Computed values

hydroxylated monoclinic HfO2(-111), with 2.3 terminal OH and 2.3 bridging OH per nm², reaction O-H* + HfCp(NMe2)3 → O-Hf(NMe2)3* + CpH (first ligand exchange), 1.31 nm² cell | r²SCAN+rVV10 | net charge of the reacting H atom from Bader analysis of the transition state 0.37 e | net charge of the reacting Hf atom from Bader analysis of the transition state 2.49 e
methylated a-SiO2 (SiOCH model) with 2.8 Si-CH3 and 1.4 OH per nm², reaction O-H* + Ta(NtBu)(NMe2)3 → O-Ta(NHtBu)(NMe2)3* (Ta(NtBu)(NMe2)3 = (tert-butylimido)tris(dimethylamido)tantalum), 1.45 nm² cell | r²SCAN+rVV10 (remark: one patch of a glass that a learned potential made; the slab may have a lower form) | qB(reacting H, TS) from Bader charge analysis 0.56 e | qB(reacting Ta, TS) from Bader charge analysis 2.56 e | qB(reacting N, TS) from Bader charge analysis -1.35 e